formula & system & method & remark & result \\
\hline
amorphous In-Ga-Zn oxide (In:Ga:Zn = 2:1:1) & Ga atom (with a share of the trapped electrons; neighbours O at 1.84, 1.87 and 1.88 Å; nearest metal In at 2.64 Å; 1.71 Å from the defect) at an O vacancy with one H 2.3 Å away (charge -1; as H on metal; the missing O was bonded to 1 In and 2 Ga; the metals nearest to the vacant site are Ga at 1.7 Å, In at 1.7 Å, Ga at 2.2 Å, Zn at 3.2 Å and In at 3.2 Å) & r2SCAN ΔSCF & not checked against measurements; a learned potential made the glass; it may ionize in a larger cell; metals trap two of the electrons, and in HSE06 such forms are almost never as stable as charge +1; without the cell's charged background, about 0.2 eV higher per unit of positive charge & Ga 2p core-level shift (CLS) from the mean Ga binding energy in the pristine film -0.37 eV \\
Al$_{0.25}$Ga$_{0.75}$N/GaN(0001) with the Al$_{0.25}$Ga$_{0.75}$N coherently strained to the substrate & Ga atom (bonded to 1 H at 1.82 Å and 4 N at 1.97 to 2.03 Å; bonded to the added H; 1.6 Å into the GaN from the interface at the N face (000-1) of GaN) at interstitial H (charge -1; 2.3 Å into the GaN from the interface at the N face (000-1) of GaN) in a stack & HSE06 ΔSCF & atoms' shifts narrowly missed their lab check; one small model of the interface; the alloy is an ordered stand-in & Ga 2p core-level shift (CLS) referenced to the same atom in the defect-free cell -0.71 eV \\